DFT results

We ran RPA@r²SCAN on iridium (R-3m) and found that its energy relative to fcc is 46.24 meV atom⁻¹.
We ran EAM (force field) on hcp gold and found that its energy relative to fcc is 9.54 meV atom⁻¹.
When bcc platinum is calculated with LDA (VWN) (remark: doubtful: it includes the strain energy of another functional's geometry), the energy relative to fcc is 126.6 meV atom⁻¹.